| compound | theory | remark | molybdenum-nitrogen distance in the activated complex (bond being broken) [angstrom] | length of the forming N-H bond in the transition state [angstrom] | rigid-slab imaginary frequency at the first-order saddle point, given as a positive number [cm^-1] | Q_ads^TS (Bader, net) [e] | zero-point vibrational energy correction to the forward reaction barrier [eV] |
|---|---|---|---|---|---|---|---|
| reaction Mo(N(CH3)2)4* + H* → Mo(N(CH3)2)3* + HN(CH3)2* on Si-terminated Mo5Si3(110) | rev-vdW-DF2 | a lower path, on which other bonds change too, may exist; a much lower path may exist | 2.30 | 1.62 | 805 | -0.57 | -0.04 |